Calculated properties

## Zr4CoPd (P4/mmm)
r²SCAN results
cell volume per atom: 19.4 Å³/atom

## Li2HfWO6 (R-3)
PET-OMAD-S (machine-learned potential) results
cell volume per atom: 10.7 Å³/atom

## magnesium beryllium sulfide (Mg3BeS4) (#166)
GGA-PBEsol results
cell volume per atom: 16.0 Å³/atom

## RbAg3TeSe (#156)
GGA-PBEsol results
cell volume per atom: 32.1 Å³/atom

## Lu2NS (#194)
GGA-PBEsol results
cell volume per atom: 15.8 Å³/atom

## AgZnAlTe3 (Cm)
PET-OMat-S+D3(BJ) (machine-learned potential) results
cell volume per atom: 29.5 Å³/atom

## zinc hafnium oxide (ZnHfO3) (#148)
PBEsol0 results
cell volume per atom: 11.3 Å³/atom

## RuAl2 (I4/mmm), +1.5% uniaxial strain along [001]
r²SCAN results
cell volume per atom: 13.8 Å³/atom

## strontium copper phosphide (SrCu4P2) (#166)
MACE-MPA-0 (machine-learned potential) results
cell volume per atom: 16.0 Å³/atom

## In3PAs2 (Imm2)
BLYP+D3(BJ) results
cell volume per atom: 28.1 Å³/atom

## Cu2In4SbAsTe4 (C222)
PET-MAD-S 1.6 (machine-learned potential) results
cell volume per atom: 30.7 Å³/atom

## Te4As3PI4 (#156)
PET-OMat-S+D3(BJ) (machine-learned potential) results
cell volume per atom: 31.1 Å³/atom